Simulation summary

Crystal & Symmetry & Theory & Remark & Energy of mixing from Mg3CdF8 and Mg3HgF8 in the P2/m structure [meV/atom] \\
\hline
ordered Mg$_{0.75}$Cd$_{0.125}$Hg$_{0.125}$F$_2$ & C2/m, No. 12 & LDA & doubtful: it includes the strain energy of another functional's geometry & 1.000 \\